DFT results

| formula | space group | functional | remark | total magnetic moment per atom [μB per atom] |
|---|---|---|---|---|
| BeGaAlTe4 | I-4 | r2SCAN+rVV10 | - | 0.00 |
| CsPO3 | Pbcm | r2SCAN+rVV10 | - | 0.00 |
| SrMoO3 (strontium molybdenum oxide) | P21/m | r2SCAN+U | - | 0.00 |
| TaNb4Se4 (tantalum niobium selenide) | I4/m | r2SCAN+rVV10 | - | 0.00 |
| TlBiOF2 | P4/nmm | r2SCAN | - | 0.00 |
| CeMgW2B8 | Amm2 | r2SCAN | - | 0.00 |
| brannerite-type MnV2O6 | C2/m | r2SCAN+U+rVV10 | the magnetic order is undecided | 0.56 |
| Rb2TaSbO6 | P-6m2 | r2SCAN | - | 0.00 |
| intermetallic Na2MgTl6 | P63/mcm | r2SCAN | - | 0.00 |
| güggenite (Cu2MgO3) | - | r2SCAN | - | 0.00 |
| Mg3P2 (magnesium phosphide) | Ia-3 | r2SCAN | - | 0.00 |
| Li3MnO4 | Pmn21 | r2SCAN | the magnetic order is undecided | 0.25 |
| K2NiF4-type La2NiO4 | - | r2SCAN | - | 0.00 |
| LiGd2FeO6 | P21/c | PBE | - | 0.00 |
| Ba2CuF6 | Cmce | r2SCAN | the magnetic order is undecided | 0.11 |
| CsCrF6 (cesium chromium fluoride) | R-3 | r2SCAN+U | the magnetic order is undecided | 0.12 |